Simulation summary

With PET-OMat-S+D3(BJ) (machine-learned potential), we obtain for Ga5SbP3As (P1) a bulk elastic modulus of 70 GPa.

Calculations on CaPbMo2O8 (I-4) with PBEsol yield a bulk elastic modulus of 77 GPa.

With PET-OMAD-S+D3(BJ) (machine-learned potential), we obtain for chalcopyrite zinc germanium diarsenide a bulk elastic modulus of 70 GPa.

With PBE, we obtain for MgZnSnSiO6 (R3) a bulk elastic modulus of 103 GPa.

Calculations on Hf2WTi2C5 (R3m) with PET-OMAD-S (machine-learned potential) yield a bulk elastic modulus of 263 GPa.

Calculations on In4Al3GaN8 (Pm) with SevenNet-0 (machine-learned potential) yield a bulk elastic modulus of 158 GPa.

With PBEsol, we obtain for AlIn3AsSb3 (Amm2) a bulk elastic modulus of 47 GPa.

Calculations on SnSiO4 (C2) with PBE yield a bulk elastic modulus of 18 GPa.